Calculated properties

We ran LAK ΔSCF on r2SCAN geometries on a Ga atom (with a share of the trapped electrons; neighbours O at 1.86, 1.88 and 1.91 Å; nearest metal Ga at 2.43 Å; 3.22 Å from the defect) at an O vacancy holding one H (charge -1; as H on metal; the missing O was bonded to 3 Ga; nearest metals Ga at 1.9 Å, Ga at 2.0 Å, Ga at 2.6 Å, Ga at 3.2 Å and Ga at 3.4 Å) in amorphous indium-gallium oxide (1:5 In:Ga) (remark: not checked against measurements; a learned potential made the glass; metals trap two of the electrons, and in HSE06 such forms are almost never as stable as charge +1; without the cell's charged background, about 0.2 eV higher per unit of positive charge) and found that its ΔBE(Ga 2p) relative to the Ga mean in the defect-free film is -0.85 eV.
When the uncharged aqueous species [Ga(C₆H₄O₂)(OH)(H₂O)₃] (octahedral, singlet, ligand bound by 2 phenolic O; ligand, in any protonation state: catecholate) is calculated with B3LYP-D4/C-PCM with no outer waters, the O–H bond length of the H with the most positive partial charge is 0.972 Å, the vibrational ZPE is 455.1 kJ/mol and the coordination number of the Ga center is 6.
When an MFM capacitor at V = 0 (film: Pca21 Hf₀.₅Zr₀.₅O₂ (001), both electrodes: Mo (110)) (abrupt single-domain model, ordered alloy of 8 cation layers, bcc Mo coherently strained to the film, cubic fluorite as the polarization reference, full Al substitution of the terminal cations and 1/2 O vacancies per terminal cation at the top interface, polarized downward) is calculated with PBEsol on r2SCAN+rVV10 geometries (remark: not checked against measurements), the E⊥ in the film (normal to the film plane, negative if opposing P) is -6.8 MV/cm.
When H/ML-MoS₂ at 5.7 H per nm² (surface area of 1.40 nm² per cell) is calculated with r2SCAN+rVV10 (remark: from a provisional projection; this coverage is unstable against its neighbours, or a lower structure was missed), the average ICOHP of the H-Mo bonds for added H coordinated to 3 Mo is -1.82 eV and the mean ICOBI per H–Mo bond, added H with 3 Mo neighbours is 0.26.
When the uncharged aqueous species [CrCl₂(H₂O)₃] (square pyramidal, quintet) is calculated with ωB97M-V/SMD//B3LYP-D4 with 12 explicit outer waters, the total intrinsic atomic orbital (IAO) charge on the outer waters is 0.19 e.
When an Au-for-Ga substitution (Au_Ga) in wurtzite gallium mononitride [P6₃mc, hexagonal] (minimum-energy configuration at every charge state) is calculated with r2SCAN (remark: not checked against measurements), the lowest eigenvalue of the elastic dipole tensor in charge state +1, with the Fermi level at the VBM (positive for lattice expansion) is 8.6 eV, the intermediate principal value of the elastic dipole tensor (positive = expansive) for charge state +1, Fermi level at the VBM is 10.5 eV and the largest principal value of the elastic dipole tensor in charge state +1 with the Fermi level at the VBM (positive for lattice expansion) is 10.5 eV.
We ran rev-vdW-DF2//r2SCAN+rVV10 on the reaction Hf(NMe2)4 → C8H23HfN4* + H* (by C-H scission; Hf(NMe2)4 = tetrakis(dimethylamido)hafnium) at a full inhibitor layer of diethyl sulfide (bound by Et2S → C4H9S* + ½ H2; 2.7 per nm²) on pristine Cu(111) (A = 1.48 nm² per cell) (remark: not checked against measurements; a product has no bond to the surface, and might desorb; the inhibitors move aside, over an unknown barrier) and found that its energy of the adsorbed products relative to the separated reactants is 0.82 eV.
We ran DD-PBE0 on HSE06 geometries on the vacancy–Al complex (V_O–Al_Ti) in rutile titanium(IV) oxide [P4₂/mnm, tetragonal] (charge 0, spin 1/2, about C1 symmetry, nucleus: Ti with 6 O at 1.86 to 2.04 Å, 2.8 Å from the atom with the most spin) (remark: not checked against measurements) and found that its quadrupole coupling constant eQV_zz/h for titanium-47 is 27.5 MHz.
When an extra calcium atom in a bond-switched, ordinary-density glassy SiO₂ model (q = +2 e, Fermi level in mid-gap, arithmetic mean over the global-minimum sites of the cells) is calculated with PBEsol on r2SCAN geometries (remark: not checked against measurements; the glass is a bond-switching model), the E_sol (ref. bulk Ca) is -1.78 eV and the solution energy referenced to the isolated Ca atom is -3.89 eV.
When the reaction Al(CH3)3F* → Al(CH3)3* + F* on Al-terminated RuAl(100) precovered with 16.7 F per nm² (in-plane cell area 1.07 nm²) is calculated with RPBE//rev-vdW-DF2 (remark: the surface itself rearranges; an adsorbed state may be short-lived; the barrier may be far too high, as the path may not begin at the reactant's lowest pose; the saddle has no imaginary mode on a rigid slab; the layer rearranges into a higher form than its reference, and a lower one may exist; the search may have missed a lower arrangement of the layer), the activation energy from the adsorbed reactant is 0.92 eV and the reverse reaction barrier with respect to separately adsorbed products is 0.81 eV.
We ran B2GP-PLYP-D3(BJ)//ωB97X-D3(BJ) on the electron-attachment-induced fragmentation of vapor-phase CCl₃I into CCl₂I⁻ and neutral Cl (remark: not checked against measurements) and found that its thermochemical reaction threshold ΔE(0 K) is 0.69 eV.
When the Al(CH₃)₃/Rh(211) adsorption system is calculated with rev-vdW-DF2 (remark: some starts fell apart, so it may be short-lived), the change in zero-point energy upon adsorption is 0.01 eV, the net adsorbate charge (Bader partitioning of the electron density) is 0.76 e, the change in work function due to adsorption of one adsorbate per 1.07 nm² is -0.76 eV and the harmonic ν_max of the adsorbate is 3009 1/cm.